Relaxed structures from a DFT study of an O vacancy near the interface of amorphous La2O3 on amorphous SiO2

They can include metastable forms and reference structures, such as a clean host or a free molecule. Learned potentials proposed many of the starting structures, and made any amorphous part.

A periodic cell (La36O123Si35, charge +1, net moment 1 μB), relaxed in r2SCAN:
194
Lattice="11 0 0 0 11 0 0 0 26.0342" pbc="T T T"
Si 1.385 3.87 0.047
La 4.923 10.387 0.054
O 5.728 8.047 0.26
O 0.97 8.159 0.362
La 1.373 0.837 0.469
O 7.438 10.816 0.615
La 8.748 2.956 0.716
O 10.01 0.402 0.79
O 2.756 3.31 0.794
O 0.147 3.317 0.941
La 10.374 6.387 0.881
O 3.05 10.433 1.123
La 2.869 7.002 1.364
O 6.13 3.175 1.5
O 8.774 4.946 2.175
La 7.289 8.848 2.422
O 5.412 10.432 2.428
O 0.973 6.029 2.583
O 9.585 8.271 2.567
O 8.654 1.981 2.787
La 6.466 5.159 2.833
O 4.133 5.666 2.903
O 1.338 0.891 2.963
La 2.662 3.796 3.245
La 6.438 1.392 3.297
La 10.081 10.961 3.253
O 2.793 8.254 3.405
La 3.18 10.574 3.498
O 4.078 2.163 4.033
O 6.48 7.384 4.034
La 9.686 3.844 4.149
La 0.271 7.541 4.187
O 7.96 10.225 4.285
O 6.955 3.745 4.543
O 0.986 3.59 4.827
O 0.383 9.805 4.926
O 10.068 1.592 5.021
La 4.093 7.072 4.955
O 3.567 4.837 5.535
O 10.101 5.731 5.614
O 6.143 1.066 5.702
La 1.209 1.414 5.759
La 5.142 3.146 5.975
La 7.488 8.548 6.047
O 1.872 7.313 6.061
O 2.957 10.747 6.16
La 8.364 1.051 6.392
La 1.472 5.077 6.706
O 5.319 8.323 6.787
La 1.31 9.318 7.109
O 1.662 2.776 7.647
O 8.743 3.089 7.625
O 7.468 10.336 7.648
La 8.964 5.655 7.744
O 9.109 8.002 7.722
La 4.927 10.568 7.651
O 10.676 0.332 7.804
O 5.129 2.102 8.254
O 10.942 5.153 8.597
O 2.939 9.146 8.665
O 2.871 5.469 8.882
La 10.728 2.593 9.058
La 4.522 7.252 9.112
La 9.32 9.888 9.196
La 7.132 2.862 9.333
La 3.267 3.07 9.343
O 5.312 9.383 9.815
O 8.226 4.781 10.007
O 8.922 1.43 10.111
La 1.163 6.032 10.456
O 0.194 8.841 10.56
O 2.506 1.231 10.697
O 1.154 3.675 10.673
La 2.622 9.856 10.892
O 5.974 6.767 11.175
O 3.104 7.387 11.161
O 4.141 3.809 11.534
O 8.504 9.892 11.457
O 6.505 2.397 11.621
La 6.323 9.012 11.78
La 7.936 5.47 12.105
La 8.541 1.2 12.332
Si 5.362 3.2 12.436
La 1.986 2.605 12.501
O 4.636 10.578 12.467
O 10.608 6.311 12.607
La 10.269 8.821 12.705
La 4.234 6.18 12.795
O 0.037 1.495 13.063
O 1.885 5.092 13.112
O 1.537 9.808 13.137
O 8.842 3.471 13.207
O 5.976 4.495 13.176
O 4.569 2.127 13.419
O 8.143 7.654 13.367
Si 4.672 0.517 13.753
Si 0.535 5.678 13.789
O 5.644 7.753 13.954
O 9.513 10.74 14.068
Si 10.607 0.841 14.502
O 3.315 0.288 14.613
O 6.091 0.32 14.568
Si 7.11 7.781 14.626
Si 2.041 10.268 14.592
Si 9.437 3.573 14.701
O 10.735 4.57 14.677
O 0.944 6.905 14.841
O 0.853 0.151 15.306
O 9.909 2.117 15.282
O 3.487 6.37 15.402
O 2.504 8.936 15.407
O 7.37 9.178 15.417
O 8.254 4.138 15.672
O 7.419 6.62 15.718
Si 2.203 7.393 15.738
Si 6.691 10.549 15.889
O 5.628 4.793 16.162
Si 7.223 5.168 16.373
Si 4.212 5.435 16.584
O 7.788 0.451 16.662
O 3.099 4.314 16.941
O 5.443 10.27 16.88
O 2.05 7.323 17.352
O 0.953 2.913 17.73
O 4.456 6.429 17.837
Si 8.27 1.171 18.022
O 7.577 5.177 17.967
O 9.879 1.355 18.104
O 7.545 2.609 18.175
Si 2.373 3.545 18.169
Si 3.306 7.442 18.396
Si 5.169 9.892 18.423
O 3.887 8.927 18.493
O 3.397 2.381 18.61
Si 10.739 2.568 18.753
O 9.741 3.844 18.92
Si 8.118 3.954 18.884
O 6.503 9.168 19.044
O 4.826 0.239 19.254
O 7.849 0.349 19.338
O 1.979 4.544 19.392
Si 3.752 1.316 19.771
O 2.856 6.955 19.843
Si 7.585 9.92 20.001
O 0.358 2.182 20.211
O 2.417 0.54 20.251
O 9.024 9.204 20.25
O 7.581 4.058 20.405
Si 2.517 5.542 20.541
O 4.384 2.178 20.996
Si 1.089 1.006 21.067
O 3.86 4.843 21.105
O 0.32 8.205 21.227
O 0.029 10.802 21.153
Si 10.245 9.409 21.324
O 6.809 10.14 21.399
O 1.488 5.928 21.744
Si 4.388 3.534 21.871
Si 7.443 3.788 21.984
Si 1.33 7.476 22.266
O 2.857 8.085 22.264
O 8.011 2.323 22.444
O 5.871 3.832 22.408
O 1.622 1.525 22.51
O 8.169 4.96 22.806
O 9.55 9.417 22.776
Si 6.301 10.073 22.896
O 4.752 9.668 23.125
O 3.478 3.323 23.201
Si 3.878 8.337 23.469
O 6.382 0.529 23.604
O 7.17 9.007 23.746
Si 2.444 2.158 23.758
O 4.92 7.157 23.815
O 0.825 7.746 23.779
Si 7.582 1.621 23.853
Si 8.754 8.683 23.946
O 9.001 7.107 23.999
Si 8.339 5.642 24.259
O 8.813 0.817 24.558
O 1.336 2.931 24.688
O 3.368 1.295 24.771
O 0.988 10.309 24.772
O 7.043 2.705 24.89
O 3.06 8.625 24.859
O 6.895 5.906 24.991
Si 1.351 8.79 24.97
O 9.263 4.872 25.29
Si 5.55 6.779 25.29
O 9.174 9.272 25.394
La 4.901 3.449 25.646
O 1.418 5.446 25.894
Si 8.858 10.808 25.88
O 4.57 5.72 26.011

A periodic cell (La36O123Si35, charge +2), relaxed in r2SCAN:
194
Lattice="11 0 0 0 11 0 0 0 26.0342" pbc="T T T"
La 4.833 10.253 0.091
O 5.637 7.9 0.219
La 1.238 0.77 0.375
O 0.975 8.003 0.446
O 7.317 10.838 0.704
La 8.666 2.942 0.829
O 2.698 3.252 0.769
O 9.911 0.303 0.927
O 0.114 3.322 0.896
La 10.374 6.191 0.928
O 2.936 10.483 1.119
La 2.905 6.775 1.324
O 6.224 3.056 1.567
La 7.303 8.457 2.259
O 8.602 4.806 2.389
O 5.298 10.164 2.4
O 9.595 7.902 2.466
O 1.052 5.751 2.651
O 1.235 0.971 2.883
O 8.719 1.96 2.948
O 4.12 5.444 2.894
La 2.265 3.518 3.14
La 6.493 0.992 3.217
La 6.322 4.74 3.154
La 10.049 0.048 3.416
O 2.762 8.145 3.355
La 3.055 10.6 3.438
O 4.12 1.965 3.61
O 7.914 10.026 3.815
La 0.339 7.511 4.038
O 6.467 7.299 4.12
La 9.513 3.739 4.46
O 0.736 3.279 4.948
La 4.033 6.914 4.857
O 6.773 3.221 5.02
O 0.372 9.761 5.114
O 9.506 1.298 5.494
O 3.45 4.579 5.535
O 6.029 0.29 5.622
O 10.172 5.825 5.589
La 4.49 2.528 5.764
La 7.269 9.049 5.844
O 1.919 7.186 5.938
O 3.015 0.523 6.01
La 0.748 1.183 6.31
La 1.37 5.004 6.628
La 7.737 1.738 6.776
O 5.211 8.25 6.822
La 0.703 8.682 7.278
O 9.175 3.571 7.444
O 8.989 8.389 7.424
La 4.474 10.419 7.395
La 9.073 5.985 7.705
O 1.309 2.9 7.925
O 10.994 0.029 8.242
O 4.959 1.94 8.177
O 7.17 10.828 8.178
O 0.199 6.485 8.252
O 2.698 9.06 8.465
O 2.898 5.513 8.843
La 4.332 7.284 9.057
La 9.216 10.057 9.25
La 3.122 3.215 9.319
La 10.328 2.941 9.419
La 6.035 0.955 9.953
O 9.391 5.125 10.025
O 4.917 9.83 10.013
O 8.685 1.382 10.175
La 0.938 6.221 10.425
O 0.098 8.754 10.567
La 2.336 9.941 10.632
O 1.17 3.791 10.698
O 6.151 6.829 10.739
O 2.906 1.317 10.818
O 3.071 7.523 11.118
O 6.535 2.876 11.438
O 8.393 9.887 11.52
O 4.049 4.027 11.59
La 6.302 8.882 11.753
La 8.021 5.444 11.857
O 5.942 0.254 12.434
La 8.408 1.244 12.434
Si 5.391 3.514 12.375
La 2.084 2.695 12.526
O 10.68 6.413 12.648
La 10.199 8.832 12.745
O 0.001 1.634 12.775
La 4.043 6.261 12.819
O 1.537 9.765 12.945
O 5.96 4.83 13.106
O 8.844 3.577 13.157
O 1.899 5.121 13.282
O 8.072 7.534 13.3
O 4.761 2.388 13.441
Si 5.098 0.804 13.692
O 5.586 7.793 13.842
O 3.655 0.081 13.89
Si 0.549 5.792 13.873
O 9.741 10.812 14.046
Si 10.784 1.012 14.277
Si 2.236 10.345 14.263
Si 7.048 7.766 14.559
Si 9.428 3.688 14.662
O 10.656 4.756 14.745
O 1.255 0.535 14.872
O 0.975 7.064 14.865
O 6.096 0.648 14.959
O 10.03 2.224 15.116
O 7.303 9.272 15.157
O 2.569 9.108 15.272
O 3.498 6.507 15.421
O 8.197 4.175 15.616
O 7.325 6.696 15.746
Si 2.249 7.586 15.73
Si 6.698 10.526 15.98
O 5.582 4.848 16.166
Si 7.183 5.2 16.365
Si 4.18 5.518 16.598
O 7.861 0.227 16.844
O 3.047 4.409 16.931
O 5.465 10.054 16.909
O 2.093 7.579 17.336
O 0.983 2.891 17.713
O 7.57 5.137 17.95
O 4.42 6.495 17.862
Si 8.326 1.114 18.105
O 9.932 1.319 18.084
O 7.59 2.557 18.128
Si 2.381 3.565 18.152
Si 3.29 7.513 18.454
Si 5.213 9.884 18.498
O 3.449 2.424 18.55
Si 10.77 2.546 18.74
O 3.927 8.952 18.709
O 9.764 3.819 18.873
Si 8.139 3.908 18.857
O 6.568 9.225 19.122
O 4.889 0.311 19.186
O 1.968 4.505 19.411
O 7.942 0.413 19.5
Si 3.785 1.356 19.72
O 2.751 6.936 19.833
Si 7.604 9.976 20.121
O 2.449 0.558 20.175
O 0.358 2.141 20.204
O 7.636 3.969 20.394
O 9.004 9.213 20.396
Si 2.489 5.518 20.554
Si 1.126 0.971 21.037
O 4.386 2.207 20.963
O 3.853 4.86 21.118
O 0.093 10.747 21.194
O 0.252 8.141 21.323
Si 10.247 9.398 21.44
O 6.75 10.211 21.469
O 1.467 5.87 21.769
Si 4.409 3.548 21.865
Si 7.477 3.732 21.982
Si 1.285 7.4 22.322
O 2.784 8.078 22.288
O 5.902 3.839 22.371
O 1.68 1.485 22.473
O 7.987 2.257 22.492
O 8.24 4.89 22.801
O 9.573 9.432 22.909
Si 6.254 10.058 22.963
O 3.525 3.292 23.21
O 4.705 9.641 23.186
Si 3.825 8.299 23.48
O 6.355 0.489 23.724
Si 2.473 2.129 23.728
O 7.133 8.946 23.736
O 4.856 7.095 23.755
Si 7.562 1.591 23.92
O 0.808 7.593 23.854
O 8.981 7.075 24.043
Si 8.712 8.653 24.011
Si 8.322 5.595 24.253
O 1.318 2.884 24.628
O 8.779 0.795 24.671
O 3.341 1.25 24.766
O 0.885 10.139 24.828
O 7.033 2.707 24.927
O 6.846 5.837 24.898
O 3.026 8.543 24.899
Si 1.314 8.638 25.044
Si 5.488 6.659 25.208
O 9.185 4.829 25.349
O 9.008 9.227 25.502
La 4.89 3.303 25.721
O 1.419 5.391 25.84
O 4.509 5.57 25.888
Si 1.361 3.816 26.008
Si 8.749 10.777 25.988

A periodic cell (La36O123Si35), relaxed in r2SCAN:
194
Lattice="11 0 0 0 11 0 0 0 26.0342" pbc="T T T"
Si 1.389 3.857 0.029
La 4.936 10.39 0.053
O 5.731 8.043 0.243
O 0.97 8.166 0.352
La 1.378 0.829 0.466
O 7.442 10.798 0.582
La 8.756 2.951 0.734
O 10.011 0.396 0.778
O 2.758 3.295 0.778
O 0.15 3.279 0.902
La 10.367 6.393 0.883
O 3.056 10.409 1.097
La 2.863 7.001 1.365
O 6.109 3.176 1.502
O 8.796 4.919 2.172
La 7.28 8.862 2.438
O 5.417 10.457 2.419
O 9.554 8.227 2.522
O 0.961 6.045 2.568
O 8.642 1.964 2.799
La 6.47 5.2 2.812
O 1.333 0.853 2.922
O 4.134 5.662 2.877
La 2.701 3.793 3.246
La 10.086 10.951 3.244
La 6.428 1.425 3.335
O 2.826 8.239 3.378
La 3.183 10.53 3.48
O 6.467 7.388 4.022
O 4.024 2.108 4.108
La 9.666 3.837 4.192
La 0.201 7.49 4.209
O 7.971 10.179 4.313
O 6.891 3.811 4.507
O 0.991 3.583 4.764
O 0.357 9.775 4.872
O 10.117 1.579 5.022
La 4.068 7.058 4.973
O 3.577 4.811 5.501
O 10.076 5.699 5.605
O 6.285 1.182 5.693
La 1.303 1.399 5.681
La 5.157 3.155 6.022
O 1.829 7.272 6.015
La 7.479 8.491 6.064
O 2.938 10.646 6.092
La 8.467 0.915 6.413
La 1.453 5.026 6.685
O 5.298 8.238 6.786
La 1.204 9.27 7.085
O 9.313 8.057 7.537
O 1.73 2.693 7.576
O 7.423 10.255 7.687
La 4.814 10.438 7.684
O 10.638 0.23 7.81
O 8.694 2.942 7.753
La 8.994 5.701 7.902
O 5.006 1.925 8.246
O 10.925 4.826 8.476
O 2.846 9.131 8.628
O 2.737 5.461 8.835
La 10.79 2.427 9.04
La 7.006 2.424 9.238
La 4.407 7.144 9.185
La 9.311 9.75 9.247
La 3.245 3.126 9.346
O 5.168 9.375 9.841
O 8.963 1.411 10.194
O 9.257 6.224 10.203
La 0.824 5.978 10.427
O 2.408 1.244 10.643
O 0.192 8.99 10.591
O 1.078 3.689 10.724
La 2.553 9.841 10.877
O 5.899 6.805 11.177
O 2.991 7.336 11.173
O 4.083 3.794 11.547
O 8.45 9.892 11.494
O 6.488 2.405 11.574
La 6.259 9.033 11.77
La 7.977 5.612 11.93
La 8.535 1.224 12.377
Si 5.361 3.233 12.403
La 1.974 2.599 12.503
O 4.599 10.611 12.469
O 10.711 6.357 12.726
La 10.239 8.813 12.718
La 4.17 6.166 12.794
O 0.018 1.494 13.073
O 8.862 3.557 13.145
O 5.968 4.535 13.116
O 1.518 9.814 13.179
O 1.916 5.004 13.302
O 4.601 2.153 13.421
O 8.107 7.6 13.368
Si 4.661 0.548 13.753
Si 0.576 5.67 13.909
O 5.598 7.783 13.946
O 9.518 10.723 14.099
Si 10.59 0.853 14.512
O 3.303 0.328 14.621
O 6.078 0.325 14.573
Si 7.062 7.765 14.612
Si 2.027 10.304 14.618
Si 9.398 3.613 14.662
O 10.694 4.598 14.768
O 0.968 6.896 14.967
O 9.824 2.129 15.236
O 0.848 0.205 15.334
O 7.366 9.172 15.382
O 3.522 6.441 15.46
O 2.489 8.992 15.47
O 8.193 4.136 15.633
O 7.346 6.637 15.746
Si 2.227 7.442 15.804
Si 6.675 10.527 15.873
O 5.6 4.774 16.188
Si 7.193 5.165 16.361
Si 4.209 5.46 16.612
O 7.761 0.413 16.686
O 5.421 10.223 16.857
O 3.07 4.359 16.958
O 2.083 7.368 17.42
O 0.964 2.903 17.732
O 4.476 6.42 17.892
Si 8.272 1.163 18.015
O 7.583 5.168 17.953
O 9.883 1.348 18.068
O 7.547 2.601 18.161
Si 2.37 3.559 18.174
Si 5.195 9.894 18.416
Si 3.339 7.444 18.454
O 3.419 2.41 18.607
O 3.93 8.922 18.581
Si 10.741 2.551 18.739
O 9.745 3.827 18.913
Si 8.122 3.946 18.867
O 6.55 9.193 19.013
O 4.861 0.263 19.216
O 7.888 0.373 19.366
O 1.963 4.534 19.416
Si 3.78 1.327 19.747
O 2.869 6.941 19.888
Si 7.617 9.929 19.994
O 2.444 0.545 20.219
O 0.351 2.149 20.197
O 9.052 9.203 20.23
O 7.59 4.049 20.392
Si 2.522 5.522 20.563
Si 1.115 0.99 21.047
O 4.416 2.165 20.986
O 3.873 4.821 21.101
O 0.08 10.765 21.143
O 0.32 8.166 21.221
Si 10.266 9.389 21.312
O 6.824 10.115 21.386
O 1.504 5.906 21.775
Si 4.411 3.517 21.866
Si 7.461 3.782 21.972
Si 1.336 7.461 22.273
O 2.853 8.092 22.26
O 8.03 2.322 22.438
O 5.892 3.826 22.401
O 1.65 1.513 22.486
O 8.185 4.957 22.791
O 9.555 9.409 22.755
Si 6.312 10.069 22.884
O 4.761 9.668 23.104
O 3.501 3.303 23.191
Si 3.881 8.343 23.46
O 6.394 0.531 23.576
Si 2.461 2.142 23.747
O 7.18 9.007 23.739
Si 7.595 1.617 23.846
O 4.922 7.16 23.796
O 0.825 7.742 23.778
Si 8.764 8.678 23.932
O 9.004 7.101 23.976
Si 8.342 5.637 24.248
O 8.826 0.801 24.535
O 1.353 2.925 24.661
O 0.992 10.31 24.748
O 3.381 1.277 24.758
O 3.064 8.628 24.846
O 7.054 2.693 24.888
O 6.893 5.905 24.964
Si 1.355 8.794 24.963
O 9.257 4.867 25.284
Si 5.549 6.777 25.274
O 9.196 9.265 25.374
La 4.907 3.444 25.652
O 1.413 5.433 25.884
Si 8.867 10.798 25.862
O 4.567 5.717 25.987

A periodic cell (La36O123Si35, charge +1, net moment 1 μB), relaxed in r2SCAN:
194
Lattice="11 0 0 0 11 0 0 0 26.0342" pbc="T T T"
La 4.842 10.276 0.106
O 5.63 7.918 0.209
La 1.246 0.773 0.413
O 0.977 8.017 0.435
O 7.324 10.832 0.69
La 8.662 2.955 0.829
O 2.692 3.241 0.791
O 9.921 0.295 0.916
O 0.102 3.329 0.888
La 10.381 6.202 0.942
O 2.942 10.467 1.125
La 2.913 6.814 1.344
O 6.234 3.088 1.576
La 7.287 8.478 2.276
O 8.603 4.824 2.374
O 5.307 10.194 2.4
O 9.601 7.93 2.465
O 1.062 5.783 2.649
O 1.224 0.911 2.893
O 8.732 1.95 2.909
O 4.131 5.457 2.867
La 2.311 3.574 3.191
La 6.34 4.779 3.183
La 6.51 1.024 3.27
La 10.037 0.015 3.414
O 2.773 8.156 3.388
La 3.078 10.612 3.462
O 4.14 2.003 3.632
O 7.897 10.014 3.848
O 6.436 7.29 4.085
La 0.315 7.509 4.064
La 9.495 3.719 4.457
O 0.706 3.258 4.93
La 4.026 6.905 4.893
O 6.817 3.174 4.967
O 0.332 9.745 5.163
O 9.481 1.293 5.438
O 3.347 4.541 5.42
O 6.04 0.335 5.637
O 10.167 5.829 5.557
La 4.524 2.572 5.796
La 7.237 9.027 5.889
O 3.002 0.557 5.953
O 1.893 7.182 5.973
La 0.732 1.203 6.278
La 1.314 4.978 6.627
O 5.118 8.335 6.74
La 7.777 1.722 6.8
La 0.667 8.621 7.297
O 9.321 3.541 7.384
O 8.998 8.393 7.433
La 4.41 10.454 7.384
La 9.014 5.914 7.717
O 1.43 2.891 7.875
O 4.9 1.859 8.184
O 7.153 10.808 8.184
O 10.716 0.452 8.289
O 0.177 6.482 8.254
O 2.624 9.155 8.45
O 2.857 5.541 8.847
La 4.364 7.237 9.032
La 9.194 10.078 9.241
La 3.186 3.248 9.313
La 10.388 2.793 9.355
La 6.007 0.943 9.96
O 9.366 5.111 10.022
O 4.917 9.785 10.027
O 8.605 1.402 10.203
La 0.921 6.172 10.404
O 0.091 8.832 10.519
O 1.182 3.75 10.663
La 2.385 9.902 10.659
O 2.961 1.311 10.825
O 5.966 6.797 10.911
O 3.017 7.511 11.084
O 6.519 2.852 11.494
O 8.382 9.884 11.508
O 4.053 4.015 11.618
La 7.974 5.391 11.805
La 6.299 8.887 11.776
O 5.92 0.241 12.448
La 8.389 1.255 12.433
Si 5.376 3.494 12.426
La 2.083 2.683 12.498
O 10.697 6.428 12.643
La 10.196 8.832 12.703
O 0 1.604 12.763
La 4.077 6.272 12.756
O 1.532 9.731 12.966
O 8.847 3.581 13.154
O 5.952 4.798 13.167
O 1.907 5.113 13.255
O 8.068 7.517 13.287
O 4.731 2.367 13.481
Si 5.083 0.785 13.71
O 3.65 0.048 13.914
Si 0.566 5.787 13.855
O 5.585 7.806 13.871
O 9.736 10.792 14.048
Si 10.78 0.991 14.265
Si 2.226 10.321 14.28
Si 7.059 7.755 14.554
Si 9.443 3.685 14.65
O 10.675 4.745 14.729
O 1.246 0.515 14.879
O 0.992 7.037 14.875
O 6.099 0.631 14.966
O 10.034 2.214 15.101
O 7.332 9.258 15.166
O 2.567 9.094 15.3
O 3.519 6.494 15.422
O 8.223 4.166 15.624
O 7.341 6.687 15.746
Si 2.264 7.561 15.731
Si 6.716 10.511 15.977
O 5.604 4.831 16.183
Si 7.205 5.193 16.362
Si 4.201 5.509 16.593
O 7.873 0.223 16.842
O 3.067 4.401 16.936
O 5.484 10.04 16.912
O 2.107 7.55 17.341
O 1.001 2.881 17.715
O 7.596 5.14 17.95
O 4.442 6.482 17.864
Si 8.339 1.114 18.099
O 9.946 1.314 18.089
O 7.609 2.559 18.123
Si 2.396 3.563 18.154
Si 3.308 7.497 18.452
Si 5.224 9.874 18.496
O 3.462 2.423 18.563
Si 10.787 2.54 18.742
O 3.939 8.941 18.706
O 9.784 3.816 18.873
Si 8.159 3.909 18.854
O 6.578 9.219 19.127
O 4.896 0.302 19.184
O 1.97 4.505 19.408
O 7.947 0.417 19.494
Si 3.799 1.35 19.727
O 2.773 6.928 19.836
Si 7.614 9.98 20.118
O 2.462 0.555 20.184
O 0.375 2.14 20.208
O 7.657 3.967 20.391
O 9.018 9.22 20.381
Si 2.493 5.514 20.556
Si 1.142 0.973 21.047
O 4.405 2.196 20.971
O 3.849 4.843 21.12
O 0.107 10.749 21.192
O 0.255 8.143 21.314
Si 10.255 9.403 21.433
O 6.765 10.22 21.465
O 1.469 5.875 21.766
Si 4.418 3.539 21.872
Si 7.487 3.736 21.98
Si 1.289 7.408 22.319
O 2.785 8.086 22.277
O 5.912 3.851 22.355
O 1.694 1.488 22.482
O 7.991 2.262 22.492
O 8.246 4.896 22.797
O 9.571 9.447 22.894
Si 6.255 10.069 22.956
O 3.541 3.283 23.216
O 4.704 9.653 23.156
Si 3.826 8.315 23.471
O 6.351 0.499 23.712
Si 2.484 2.127 23.747
O 4.859 7.113 23.742
O 7.133 8.958 23.728
O 0.81 7.61 23.847
Si 7.556 1.601 23.923
O 8.981 7.087 24.004
Si 8.713 8.663 23.997
Si 8.323 5.612 24.246
O 1.334 2.894 24.636
O 8.775 0.802 24.665
O 3.351 1.246 24.781
O 0.891 10.16 24.821
O 7.018 2.716 24.923
O 6.846 5.862 24.885
O 3.028 8.563 24.884
Si 1.317 8.659 25.039
Si 5.484 6.676 25.2
O 9.187 4.855 25.343
O 9.02 9.231 25.484
La 4.886 3.322 25.774
O 1.432 5.395 25.856
O 4.501 5.59 25.874
Si 1.365 3.821 26.025
Si 8.756 10.778 25.98

A periodic cell (La36O123Si35), relaxed in r2SCAN:
194
Lattice="11 0 0 0 11 0 0 0 26.0342" pbc="T T T"
La 4.837 10.266 0.149
O 5.615 7.912 0.209
La 1.237 0.783 0.425
O 0.966 8.018 0.435
O 7.31 10.841 0.69
O 2.668 3.234 0.786
O 9.908 0.302 0.92
La 8.645 2.96 0.853
O 0.08 3.33 0.864
La 10.368 6.195 0.959
O 2.927 10.474 1.142
La 2.904 6.802 1.344
O 6.224 3.072 1.578
La 7.283 8.458 2.316
O 8.595 4.822 2.378
O 5.297 10.181 2.424
O 9.595 7.918 2.465
O 1.048 5.784 2.641
O 4.101 5.415 2.837
O 1.216 0.942 2.876
O 8.716 1.954 2.926
La 2.315 3.575 3.2
La 6.328 4.775 3.209
La 6.501 1.013 3.301
La 10.03 0.028 3.429
O 2.774 8.146 3.362
La 3.029 10.605 3.49
O 4.135 1.996 3.637
O 7.897 9.997 3.884
O 6.411 7.185 4.014
La 0.313 7.507 4.073
La 9.493 3.738 4.504
O 0.713 3.267 4.941
La 4.032 6.916 4.882
O 6.816 3.199 5.006
O 0.431 9.791 5.076
O 3.369 4.549 5.423
O 9.477 1.293 5.453
O 10.198 5.829 5.547
O 6.047 0.39 5.641
La 4.525 2.56 5.808
O 3.007 0.563 5.963
O 1.902 7.182 5.951
La 7.271 9.08 5.985
La 0.735 1.213 6.292
La 1.341 4.989 6.642
O 5.091 8.373 6.648
La 7.785 1.731 6.838
O 9.165 8.469 7.295
La 0.69 8.662 7.271
O 9.332 3.559 7.372
La 4.405 10.44 7.393
La 9.069 5.954 7.77
O 1.447 2.888 7.877
O 7.162 10.737 8.122
O 4.946 1.869 8.191
O 10.745 0.402 8.272
O 0.215 6.525 8.272
O 2.638 9.166 8.45
O 2.898 5.504 8.816
La 4.36 7.234 9.064
La 3.2 3.226 9.332
La 9.201 10.026 9.254
La 10.396 2.783 9.361
La 6.018 0.909 9.961
O 9.441 4.997 10.02
O 4.934 9.747 10.007
O 8.568 1.404 10.135
La 0.929 6.145 10.426
O 0.103 8.894 10.527
O 1.213 3.721 10.67
La 2.371 9.881 10.67
O 2.987 1.29 10.834
O 5.7 6.731 11.056
O 2.911 7.485 11.063
O 6.51 2.827 11.484
O 4.049 3.987 11.643
O 8.437 9.989 11.562
La 7.961 5.4 11.736
La 6.381 8.835 11.689
O 5.916 0.188 12.425
La 8.398 1.257 12.406
Si 5.384 3.476 12.438
La 2.101 2.66 12.512
O 10.722 6.434 12.646
O 10.994 1.591 12.744
La 4.087 6.277 12.749
La 10.194 8.839 12.697
O 1.537 9.725 12.988
O 8.864 3.616 13.125
O 5.972 4.767 13.184
O 1.892 5.068 13.29
O 8.077 7.502 13.274
O 4.755 2.33 13.484
Si 5.1 0.744 13.691
O 3.661 0.035 13.94
Si 0.567 5.783 13.867
O 5.6 7.848 13.852
O 9.739 10.797 14.078
Si 10.78 0.998 14.256
Si 2.229 10.326 14.293
Si 7.064 7.751 14.534
Si 9.434 3.703 14.629
O 10.639 4.788 14.759
O 1.256 0.542 14.869
O 6.133 0.594 14.939
O 1.006 7.035 14.883
O 10.046 2.239 15.08
O 7.377 9.226 15.198
O 2.55 9.112 15.339
O 3.534 6.516 15.441
O 8.199 4.136 15.612
O 7.327 6.666 15.722
Si 2.266 7.57 15.742
Si 6.74 10.489 15.966
O 5.593 4.816 16.195
Si 7.196 5.178 16.342
Si 4.2 5.514 16.598
O 7.877 0.217 16.849
O 3.056 4.412 16.936
O 5.496 10.033 16.9
O 2.106 7.542 17.356
O 1.001 2.879 17.718
O 7.598 5.137 17.933
O 4.444 6.472 17.882
Si 8.339 1.114 18.099
O 9.946 1.313 18.094
O 7.608 2.558 18.123
Si 2.389 3.577 18.155
Si 3.312 7.495 18.458
Si 5.226 9.877 18.481
O 3.46 2.445 18.575
Si 10.786 2.542 18.741
O 3.944 8.941 18.699
Si 8.158 3.912 18.844
O 9.784 3.818 18.868
O 6.576 9.228 19.127
O 4.888 0.308 19.162
O 1.951 4.526 19.401
O 7.946 0.425 19.499
Si 3.798 1.354 19.721
O 2.784 6.937 19.851
Si 7.607 9.99 20.122
O 2.458 0.559 20.174
O 0.373 2.145 20.209
O 7.662 3.974 20.384
O 9.01 9.226 20.384
Si 2.487 5.519 20.558
Si 1.142 0.975 21.044
O 4.411 2.184 20.972
O 3.835 4.827 21.112
O 0.106 10.751 21.184
O 0.245 8.146 21.315
Si 10.248 9.409 21.436
O 6.754 10.231 21.465
O 1.467 5.885 21.769
Si 4.417 3.531 21.87
Si 7.488 3.745 21.974
O 5.91 3.861 22.337
Si 1.283 7.417 22.323
O 2.774 8.104 22.278
O 1.697 1.484 22.477
O 7.99 2.273 22.493
O 8.244 4.909 22.788
O 9.563 9.462 22.893
Si 6.244 10.088 22.959
O 4.693 9.669 23.149
O 3.543 3.275 23.213
Si 3.816 8.334 23.473
O 6.341 0.52 23.704
Si 2.482 2.124 23.749
O 4.847 7.13 23.735
O 7.124 8.976 23.728
O 0.801 7.618 23.847
Si 7.548 1.617 23.927
O 8.969 7.101 23.987
Si 8.704 8.677 23.998
Si 8.316 5.624 24.241
O 1.327 2.899 24.621
O 8.761 0.809 24.667
O 3.342 1.244 24.784
O 0.879 10.166 24.822
O 7.008 2.735 24.919
O 6.836 5.878 24.866
O 3.017 8.575 24.885
Si 1.306 8.666 25.045
Si 5.47 6.678 25.192
O 9.173 4.868 25.34
O 9.011 9.242 25.483
La 4.873 3.313 25.806
O 1.42 5.395 25.844
O 4.488 5.583 25.848
Si 1.349 3.822 26.014
Si 8.742 10.787 25.987
